Computed values

| Crystal | Case | Functional | Remark | Result |
|---|---|---|---|---|
| B segregated at the Σ7 (321)[-111] symmetric tilt grain boundary in fcc Rh | 1 solute atom per 0.81 nm² | DFT-PBEsol | the same calculation in r2SCAN missed its lab check | ΔE_seg for the lowest-energy segregation site, bulk Rh interstitial reference (negative = attractive) -1.30 eV |
| B at the coherent interface of Rh(111) with Ru(0001) | one solute atom per 0.75 nm², matched at 1:1 surface cells, rotated by 0°, Ru strained by -0.6% and -0.6% | DFT-r2SCAN | not checked against measurements; an idealized interface, with no sites tried inside the Ru | ΔE_seg for the lowest-energy segregation site, bulk Rh interstitial reference (negative = attractive) -0.07 eV |
| O at the Rh(111)/β-Si3N4(0001) coincidence interface | substituting at the Rh site of greatest compression, areal density one solute per 1.56 nm², 25:3 cell matching, rotation angle 30°, Si3N4 in-plane strains of 2% and 2% | DFT-r2SCAN | not checked against measurements; an idealized interface, with no sites tried inside the Si3N4; the solute relaxes over 1 Å off that site | segregation energy relative to an interstitial site in bulk Rh (negative = favorable segregation) -2.08 eV |
| interfacial H in the Rh(111)/N-TaN(0001) coincidence interface (N-terminated TaN, WC structure type) | 1 solute per 1.00 nm², 16:13 surface unit cell match, twist angle 13.9°, TaN strain 1.5% and 1.5% | DFT-PBEsol | not checked against measurements; an idealized interface, with no sites tried inside the TaN | ΔE_seg for the lowest-energy segregation site, bulk Rh interstitial reference (negative = attractive) 0.01 eV |